Within PBEsol, Mg$_{2}$NiO$_{3}$ (space group P$\bar{3}$m1) is found to have a net magnetization of 0.33 μB per atom.
WV$_{2}$CrN$_{4}$ (space group Cmmm) was studied in HSE06, where its net magnetization equals 0.65 μB per atom.
Within vdW-DF-C09, CoNi$_{5}$Cu$_{4}$ (space group P4/mmm) (uniaxially strained by -2.4% along [100]) is found to have a net magnetization of 0.30 μB per atom.
Within DD-r2SCANH, ZnNi$_{2}$Br$_{6}$ (space group P$\bar{3}$1m) is found to have a net magnetization of 0.44 μB per atom.
LaMnNP (space group P4/nmm) (FM ordering) was studied in LDA, where its net magnetization equals 0.30 μB per atom.
Fe$_{2}$Co$_{5}$Ni$_{5}$ (space group C2/m) ((010) biaxial strain, ε = +1%) was studied in r2SCAN, where its net magnetization equals 1.53 μB per atom.
Within HSE06, GdSbO$_{4}$ (space group P2/c) is found to have a net magnetization of 1.17 μB per atom.
TaVSe$_{4}$ (space group P2/m) was studied in rev-vdW-DF2, where its net magnetization equals 0.20 μB per atom.